First-principles data

1. LaAg2GeSi [I4mm]: r2SCAN meta-GGA lowest zone-center optical phonon frequency (negative if imaginary) 77.88 cm-1
2. Cd4SSeTe2 [Cm]: r2SCAN meta-GGA lowest zone-center optical phonon frequency (negative if imaginary) 30.72 cm-1
3. Sn3As4 [I-43d]: PET-OMat-S (machine-learned potential) lowest zone-center optical phonon frequency (negative if imaginary) 28.71 cm-1
4. Mg2YCu2 [I4/mmm], on the lattice of Mg2YPd2: HSE06 hybrid DFT lowest zone-center optical phonon frequency (negative if imaginary) 110.5 cm-1
5. BaAgGa3 [I4mm], +1.6% biaxial strain in the (001) plane: r2SCAN meta-GGA lowest zone-center optical phonon frequency (negative if imaginary) 62.02 cm-1
6. Mn3Pt2 [P4/mmm]: PET-OMat-S (machine-learned potential) (remark: not the ground state) lowest zone-center optical phonon frequency (negative if imaginary) 42.90 cm-1
7. GaAl4P5 [I-4], +1% biaxial strain in the (110) plane: r2SCAN meta-GGA lowest zone-center optical phonon frequency (negative if imaginary) 142.1 cm-1, mean electronic dielectric constant ε_∞ 7.730, long-wavelength refractive index n_∞ averaged over polarisation directions 2.780
8. Lu2Si2O7 [Fd-3m]: r2SCAN meta-GGA lowest zone-center optical phonon frequency (negative if imaginary) 43.44 cm-1, mean electronic dielectric constant ε_∞ 3.817, long-wavelength refractive index n_∞ averaged over polarisation directions 1.954, n_e − n_o 0.000 [experimental value: Lu2Si2O7 (C2/m): refractive index = 1.74 (Ce-doped)]
9. C54 TiGe2, -0.5% uniaxial strain along [001]: DFT (PBEsol) lowest zone-center optical phonon frequency (negative if imaginary) 93.69 cm-1
10. BaGaAlS4 [P4/nbm]: DFT (PBEsol) lowest zone-center optical phonon frequency (negative if imaginary) 39.29 cm-1, mean electronic dielectric constant ε_∞ 4.941, κ_l,avg (300 K) 3.818 W/(m K), lattice thermal conductivity κ_⊥ (normal to c) at room temperature 2.284 W/(m K), c-axis lattice thermal conductivity at room temperature 6.885 W/(m K), average lattice thermal conductivity of the isotopically pure crystal at room temperature 3.844 W/(m K)
11. MoAl5 [Amm2]: HSE03 lowest zone-center optical phonon frequency (negative if imaginary) 133.9 cm-1
12. MgBeSn2P2As2 [P1], +2% biaxial strain in the (001) plane: HSE06 hybrid DFT lowest zone-center optical phonon frequency (negative if imaginary) 85.75 cm-1
13. CsCdZn3As3 [Pmm2]: PET-OMAD-S (machine-learned potential) lowest zone-center optical phonon frequency (negative if imaginary) -31.00 cm-1
14. CuIrGa2 [Fm-3m]: DFT-LDA lowest zone-center optical phonon frequency (negative if imaginary) 99.34 cm-1
15. Ge2Sn4Se5Te [P3m1], -1.5% biaxial strain in the (11-20) plane: DFT (PBEsol) lowest zone-center optical phonon frequency (negative if imaginary) 12.01 cm-1
16. Cd2Pb2AsP2Sb [C2]: PET-OMat-S (machine-learned potential) lowest zone-center optical phonon frequency (negative if imaginary) 38.34 cm-1
17. Ti3Cu [Pm-3n]: EAM (force field) lowest zone-center optical phonon frequency (negative if imaginary) 67.92 cm-1
18. Sr2ScWS3O3 [Cm]: PET-OMAD-S (machine-learned potential) lowest zone-center optical phonon frequency (negative if imaginary) 29.59 cm-1
19. TiCuSiP [P4/nmm]: DFT (PBEsol) lowest zone-center optical phonon frequency (negative if imaginary) 117.3 cm-1
20. LuCo2Ge2 [I4/mmm], +3% uniaxial strain along [001], other dimensions held: r2SCAN meta-GGA lowest zone-center optical phonon frequency (negative if imaginary) 94.68 cm-1
21. L12 ZnPt3 [Pm-3m], on the lattice of CoPt3: r2SCAN meta-GGA lowest zone-center optical phonon frequency (negative if imaginary) 113.1 cm-1
22. Ba2La2InGa3Al4 [I4mm], on the lattice of Ba2Sr2InGa3Al4: r2SCAN meta-GGA lowest zone-center optical phonon frequency (negative if imaginary) 64.39 cm-1
23. CuIn2SnBi [P3m1], on the lattice of AuIn2SnBi: MACE-MPA-0 (machine-learned potential) lowest zone-center optical phonon frequency (negative if imaginary) 38.88 cm-1
24. SnSiO4 [Pnc2]: DFT-LDA lowest zone-center optical phonon frequency (negative if imaginary) 159.0 cm-1